Computed values

formula & symmetry & functional & result \\
\hline
C₈H₁₀Cu₂F₄N₄O₂ & P2₁/c & r²SCAN+rVV10 & DOS effective mass md* of the conduction band 8.7 m_e; conduction band effective density of states Nc at 300 K 6.4e+20 per cm³; energy separation to the next conduction band of the same spin 0.00 eV; hole effective mass 6.9 m_e; hole density-of-states effective mass 11 m_e; Nv at 300 K 8.8e+20 per cm³ \\
KInAs₂O₇ & P1̄ & DFT (r2SCAN) & DOS effective mass md* of the conduction band 0.45 m_e; conduction band effective density of states Nc at 300 K 7.6e+18 per cm³; spacing of the two lowest CBs 1.47 eV; hole effective mass 26 m_e; hole density-of-states effective mass 13 m_e; Nv at 300 K 1.2e+21 per cm³ \\
Si(SeO₃)₂ & P2₁/c & DFT (r2SCAN) & DOS effective mass md* of the conduction band 5.8 m_e; conduction band effective density of states Nc at 300 K 3.5e+20 per cm³; spacing of the two lowest CBs 0.00 eV; hole effective mass 5.3 m_e; hole density-of-states effective mass 8.7 m_e; Nv at 300 K 6.5e+20 per cm³ \\
LiMgSeI & R3m & r²SCAN+rVV10 & DOS effective mass md* of the conduction band 0.26 m_e; conduction band effective density of states Nc at 300 K 3.3e+18 per cm³; spacing of the two lowest CBs 2.20 eV; hole effective mass 1.5 m_e; hole density-of-states effective mass 3.8 m_e; Nv at 300 K 1.9e+20 per cm³ \\